Simulation summary

formula, symmetry, case, theory, remark, result
CuIn5Te8, P-42m, at 600 K, r2SCAN+rVV10, -, lattice thermal conductivity within one 100 nm grain (a) 0.89 W/(m K); lattice thermal conductivity within one 100 nm grain (b) 0.89 W/(m K); lattice thermal conductivity within one 100 nm grain (c) 0.71 W/(m K)
Ga3AlN4, Cm, p-type conduction, HSE06 + SOC, -, highest power factor over relaxation time (300 K) 14 ×10¹⁰ W/(m K² s); highest power factor over relaxation time (600 K) 41 ×10¹⁰ W/(m K² s); highest power factor over relaxation time (900 K) 67 ×10¹⁰ W/(m K² s)
TlBr, Cmcm, electrons, HSE06 + SOC, -, Seebeck coefficient at 300 K (doping 1e+18 per cm³) -445 μV/K; Seebeck coefficient at 300 K (doping 1e+19 per cm³) -255 μV/K; Seebeck coefficient at 300 K (doping 1e+20 per cm³) -99 μV/K; Seebeck coefficient at 300 K (doping 1e+21 per cm³) -25 μV/K
YSc(AsO4)2, I-4m2, p-type conduction, HSE06 + SOC, -, highest power factor over relaxation time (300 K) 24 ×10¹⁰ W/(m K² s); highest power factor over relaxation time (600 K) 49 ×10¹⁰ W/(m K² s); highest power factor over relaxation time (900 K) 59 ×10¹⁰ W/(m K² s)
Ca5MnS6, C2/m, -, r²SCAN, -, mean phonon frequency (Ca) 191 cm-1; mean phonon frequency (Mn) 101 cm-1; mean phonon frequency (S) 215 cm-1
CrBr2, C2/m, -, r2SCAN+U+rVV10 and HSE06, -, static permittivity 6
Nb15Ru, Pm-3m, -, r²SCAN, -, resistivity rise at 300 K 0.36 % per K; resistivity at 77 K 3.4 μΩ cm; resistivity of 8nm wire along best of three axes at 300 K 31 μΩ cm; current weighted mean free path at 300 K 3.2 nm; Drude lifetime at 300 K 4.5 fs; electronic thermal conductivity by Wiedemann Franz at 300 K 34 W/(m K)
CaBi2RuO8, P2/m, temp. 300 K, r²SCAN, -, frequency below which heat is carried in 100 nm grains (50%) 70 cm-1; frequency below which heat is carried in 100 nm grains (90%) 210 cm-1
orthorhombic YFeO3, -, temp. 600 K, r2SCAN+U, -, frequency below which heat is carried (50%) 75 cm-1; frequency below which heat is carried (90%) 289 cm-1
BaLaCuSe3, Pnma, temp. 300 K, r2SCAN+rVV10, -, cubic forces at classical thermal displacements percent of harmonic 21; four phonon percent of heat carrying phonons scattering 8; tunnelling percent of conductivity 12
Pb3Mg3(TeO6)(PO4)2, P321, -, r²SCAN, -, electronic permittivity 3.42; refractive index 1.85; birefringence 0.046; reflectance below the gap 0.089; electronic polarisability 34.2 Å³ per formula unit; highest polar longitudinal frequency 1102 cm-1
FeAlTiO5, Cmc2_1, -, r2SCAN+U and HSE06, signs depend on the cell's orientation, piezoelectric strain coefficient (d15) -0.5 pC/N; piezoelectric strain coefficient (d24) 3.5 pC/N; piezoelectric strain coefficient (d31) 1.1 pC/N; piezoelectric strain coefficient (d32) -1.2 pC/N; piezoelectric strain coefficient (d33) 0.1 pC/N